Compound, Symmetry, experiment, Theory, Result
beta-K2SO4-type thallium(I) selenate, -, density 7.043 g/cm³, r2SCAN+rVV10, density 7.23 g/cm³; energy above competing phases -38 meV/atom; cohesive energy 3.62 eV/atom
cubic Tm6Zn23, Fm-3m, -, r2SCAN, density 8.70 g/cm³; energy above competing phases 13 meV/atom; states at Fermi level 0.29 per eV per atom
Tl2CdSe2, Pmc21, -, r2SCAN+rVV10, density 7.73 g/cm³; cohesive energy 2.75 eV/atom
tetragonal SrIrGe3, I4mm, -, r2SCAN, density 8.12 g/cm³; energy above competing phases -42 meV/atom; states at Fermi level 0.32 per eV per atom
triclinic Cs2SiAsP, P-1, -, r2SCAN+rVV10, density 3.98 g/cm³; energy above competing phases -1 meV/atom; cohesive energy 3.23 eV/atom
Fe2Ge, Pbcm, -, r2SCAN, density 8.37 g/cm³; cohesive energy 4.31 eV/atom
orthorhombic CsBi2CuS4, Cmcm, -, r2SCAN, density 5.88 g/cm³; energy above competing phases 13 meV/atom; cohesive energy 3.25 eV/atom
trigonal La2PI, P-3m1, -, r2SCAN, density 5.69 g/cm³; cohesive energy 4.76 eV/atom; states at Fermi level 0.37 per eV per atom
hexagonal Lu2TlC, P6_3/mmc, -, r2SCAN, density 11.20 g/cm³; cohesive energy 5.15 eV/atom; states at Fermi level 0.379 per eV per atom
titanium tin carbide MAX phase, -, density 6.36 g/cm³, r2SCAN, density 6.32 g/cm³; energy above competing phases -40 meV/atom; cohesive energy 5.86 eV/atom; states at Fermi level 0.43 per eV per atom
hexagonal BaCd3In2, P6/mmm, -, PBE, density 6.75 g/cm³; energy above competing phases 77 meV/atom; cohesive energy 1.68 eV/atom; states at Fermi level 0.45 per eV per atom
hexagonal VBe4C3, P6_3/mmc, -, r2SCAN, density 3.50 g/cm³; energy above competing phases 78 meV/atom; cohesive energy 5.63 eV/atom; states at Fermi level 0.15 per eV per atom
cubic LuThRh6, Fm-3m, -, PBEsol, density 13.20 g/cm³; states at Fermi level 0.92 per eV per atom
triclinic TlTaBr5Cl3, P1, -, r2SCAN+rVV10, density 5.03 g/cm³; energy above competing phases 34 meV/atom; cohesive energy 3.25 eV/atom
Mg3SiO4F2 norbergite, -, "density 3.199 g/cm³ (norbergite, X-ray density, X-ray cell volume)", r2SCAN, density 3.21 g/cm³; energy above competing phases -5 meV/atom; cohesive energy 5.61 eV/atom
cubic LiPrHoAl, F-43m, -, r2SCAN, density 5.52 g/cm³; energy above competing phases 14 meV/atom; states at Fermi level 0.75 per eV per atom
cubic BaSn3, Pm-3m, -, r2SCAN, density 6.68 g/cm³; energy above competing phases 164 meV/atom; cohesive energy 3.31 eV/atom; states at Fermi level 0.25 per eV per atom
tetragonal SrPdSi3, I4mm, -, r2SCAN, density 4.97 g/cm³; energy above competing phases 9 meV/atom; cohesive energy 4.51 eV/atom; states at Fermi level 0.31 per eV per atom
orthorhombic Ca2TiO4, Pnma, -, r2SCAN, density 3.08 g/cm³; cohesive energy 6.27 eV/atom
LiVRhGa, F-43m, -, r2SCAN+rVV10, density 7.43 g/cm³; energy above competing phases 13 meV/atom; cohesive energy 4.33 eV/atom
trigonal Li2HfP2, P-3m1, -, r2SCAN, density 5.04 g/cm³; energy above competing phases -41 meV/atom; cohesive energy 4.33 eV/atom; states at Fermi level 0.02 per eV per atom
orthorhombic CsInSiO4, Pna2_1, -, r2SCAN+rVV10, density 4.45 g/cm³; cohesive energy 5.22 eV/atom
tetragonal LiAgI2, I4_1/amd, -, r2SCAN+rVV10, density 5.57 g/cm³; cohesive energy 2.72 eV/atom
rhombohedral Mn3SnTe4, R-3m, -, r2SCAN+rVV10, density 6.34 g/cm³; cohesive energy 3.44 eV/atom